| formula | space group | system | theory | theoretical bandgap energy [eV] |
|---|---|---|---|---|
| BaAl2SnO6 | P4/mmm, No. 123 | - | TASK | 0.17 |
| CsCuSe | P6_3/mmc, No. 194 | - | HSE12 | 1.72 |
| CdBr3 | C2, No. 5 | - | HSE06 | 3.42 |
| CsCl-type LaIn | Pm-3m, No. 221 | - | r2SCAN+rVV10 | 0.00 |
| Au2PSe | R-3m, No. 166 | - | HSE06 | 0.00 |
| Sc4SnSe3 | Cmmm, No. 65 | -2.25% biaxial strain parallel to (010), zero out-of-plane strain | r2SCAN+SOC | 0.00 |
| SmPt2Zn2 | P4/mmm, No. 123 | - | PBEsol | 0.00 |
| Pb4Bi2O | I4/mmm | - | HSE06 | 0.00 |
| CsAlS2 | C2/c, No. 15 | uniaxial [010] strain of -2.25%, laterally clamped | GW (G₀W₀@HSE06) | 5.73 |
| YSc2Al2N5 | C2/m | +0.5% biaxial strain in the (001) plane | r2SCAN | 1.20 |
| Fe3CoPdIr | P3m1, No. 156 | - | HSE06 | 0.00 |
| Hf4Zr2FeAs2 | Amm2 | -3% uniaxial strain along [010] | HSE06 | 0.00 |
| Hf2ZrTiO8 | C2/m, No. 12 | under biaxial strain of +1% in the (001) plane | GAM | 2.43 |
| Mg2Ge5ZnO8 | P4mm, No. 99 | - | r2SCAN+rVV10 | 0.26 |
| C18H10Cl2Sb2 | P21/c | - | LDA | 2.66 |
| MgBe4SSe4 | R3m | - | EV93 | 2.74 |